DFT results

HSE06 on r2SCAN geometries run on InGaZnO4 in the amorphous state, O atom (bonded to 1 In, 1 Ga and 2 Zn; 3.04 Å from the defect) at an O vacancy holding one H (charge -1; as H on metal; the missing O was bonded to 1 In, 1 Ga and 1 Zn; nearest metals In at 1.9 Å, Ga at 2.1 Å, Zn at 2.1 Å, Ga at 2.8 Å and Ga at 3.2 Å) (remark: such values missed their lab check; a learned potential made the glass; it may ionize in a larger cell; metals trap two of the electrons, and in HSE06 such forms are almost never as stable as charge +1) finished: ¹⁷O C_Q = -3.27 MHz